Calculated properties

With PBE0-D3(BJ) on r²SCAN+rVV10 geometries, we obtain for the reaction Si-O + NH3 → Si-NH2 + H-O of one molecule with one Si-O bond in amorphous-phase SiO$_{2}$ (single typical site: bond length 1.63 Å, Si under attack with 4 O neighbors, departing O with 2 Si neighbors and a bond angle of 125°) (remark: barely checked against measurements; a learned potential made the glass; probably about 0.2 eV too low, to judge by coupled cluster on molecules) a TS energy (relative to the isolated molecule and bare glass) of 1.80 eV and an activation energy relative to the molecule's lowest-energy state next to the bond of 2.06 eV.